DFT results

Formula & Symmetry & System & Functional & Remark & Result \\
\hline
ClO3SeSm & Pnma & - & DFT-PBEsol & - & ΔH_f -1.9 eV/atom \\
AgAlO2 & Pna21 & Nb substituting for Ag, 1 in 8 & DFT-PBEsol & - & net magnetic moment of the simulation cell (spin only) 2 Bohr magnetons; largest local magnetic moment (spin contribution) 0.970 Bohr magnetons \\
AgIn3P2Te2 & P-4m2 & Sb substituting for In (next to 2 P and 2 Te), 1 in 12 & DFT (LDA) & doubtful: it includes the strain energy of another functional's geometry & substitution energy E_sub 1.8 eV \\
GeSe4Sn & P1 & - & PET-OMat-S+D3(BJ) (machine-learned potential) & - & θ_D from the mean sound velocity 140.2 K \\
Ag8GeS12Si3 & P1 & - & DFT-PBEsol & - & ΔH_f -0.3 eV/atom \\
MoNb2Se10Ta2 & R3m & neutral selenium vacancy (site 2 of 10), 45-atom supercell, elemental reference states & HSE06+D3(BJ) & doubtful: it includes the strain energy of another functional's geometry & formation energy 2.8 eV \\
C2InSnY4 & P-6m2 & germanium incorporated on the indium sublattice, 1 out of 4 & DFT (r2SCAN) & - & DOS within ~0.4 eV of E_F 0.359 states/eV per atom \\
Br4Cl2K2Nb & C2/m & - & DFT (r2SCAN) & - & ΔH_f -1.7 eV/atom \\
B3N2P(100) & I-4m2 & 5.5 Å thick & r2SCAN+D3(BJ)-ATM & - & CBM depth below vacuum 4.2 eV \\
Ge2O8SiSn & P-1 & - & DFT-PBEsol & - & CBM effective mass 0.25 mₑ \\
HfZr2TaSe8 & P2/m & neutral Se vacancy (site 2 of 4), 24-atom cell & hybrid DFT (HSE06) & - & DOS within ~0.4 eV of E_F 0.240 states/eV per atom \\
CoFe2Mn(110) & Pmm2 & 10.2 Å thick & MEAM (force field) & - & surface formation energy 2.1 J m⁻² \\